LaLuTa2O8 (space group C2), 1 + 1 superlattice by SevenNet-0 (machine-learned potential) → Debye temperature derived from elastic moduli 364.9 K
NaLaTiSnO6 (space group P4mm), 1/1 superlattice by LDA → electron effective mass 0.63 mₑ